Q: What does LDA+U give for ordered Zn₀.₂₅Cd₀.₅Hg₀.₂₅Se in Cm?
A: The mixing enthalpy with respect to Cm CdHgSe₂ and Cm ZnCdSe₂ is 9.152 meV/atom.